Simulation summary

Compound	Space group	Functional	Remark	Result
Pt₅AgSi	P4/mmm	r2SCAN + Boltzmann transport	this method missed its lab check	phonon-limited electrical resistivity along a at 673 K 28.7 μΩ-cm; phonon-limited electrical resistivity along c at 673 K 34.2 μΩ-cm; direction-averaged phonon-limited resistivity at 673 K 30.3 μΩ-cm
alpha-Pt₂Si	-	RPBE + Boltzmann transport	the same calculation in r2SCAN missed its lab check	phonon-limited electrical resistivity along a at 673 K 12.5 μΩ-cm; phonon-limited electrical resistivity along c at 673 K 8.90 μΩ-cm; direction-averaged phonon-limited resistivity at 673 K 11.0 μΩ-cm
AuCd-type MoPt	-	PBEsol + Boltzmann transport	the same calculation in r2SCAN missed its lab check	phonon-limited electrical resistivity along a at 673 K 39.1 μΩ-cm; phonon-limited electrical resistivity along b at 673 K 34.6 μΩ-cm; phonon-limited electrical resistivity along c at 673 K 72.0 μΩ-cm; direction-averaged phonon-limited resistivity at 673 K 43.9 μΩ-cm
4H-Ag	P63/mmc	PBEsol + Boltzmann transport	-	phonon-limited electrical resistivity along a at 673 K 4.26 μΩ-cm; phonon-limited electrical resistivity along c at 673 K 4.04 μΩ-cm; direction-averaged phonon-limited resistivity at 673 K 4.18 μΩ-cm
ε-Ti2N	P42/mnm	PBEsol + Boltzmann transport	the same calculation in r2SCAN missed its lab check	phonon-limited electrical resistivity along a at 673 K 84.0 μΩ-cm; phonon-limited electrical resistivity along c at 673 K 32.3 μΩ-cm; direction-averaged phonon-limited resistivity at 673 K 54.8 μΩ-cm
B19 MoRh	Pmma	RPBE + Boltzmann transport	the same calculation in r2SCAN missed its lab check; the phonons aren't converged; the lattice has imaginary phonons at 295 K in one or more functionals	phonon-limited electrical resistivity along a at 673 K 34.3 μΩ-cm; phonon-limited electrical resistivity along b at 673 K 28.3 μΩ-cm; phonon-limited electrical resistivity along c at 673 K 32.6 μΩ-cm; direction-averaged phonon-limited resistivity at 673 K 31.6 μΩ-cm
LuCd₂	P6/mmm	RPBE + Boltzmann transport	the same calculation in r2SCAN missed its lab check; the phonons aren't converged; the lattice has imaginary phonons at 295 K in one or more functionals	phonon-limited electrical resistivity along a at 673 K 41.7 μΩ-cm; phonon-limited electrical resistivity along c at 673 K 32.8 μΩ-cm; direction-averaged phonon-limited resistivity at 673 K 38.2 μΩ-cm
MgIn	P4/mmm	r2SCAN + SOC + Boltzmann transport	the same calculation in r2SCAN missed its lab check	phonon-limited electrical resistivity along a at 673 K 12.2 μΩ-cm; phonon-limited electrical resistivity along c at 673 K 14.7 μΩ-cm; direction-averaged phonon-limited resistivity at 673 K 12.9 μΩ-cm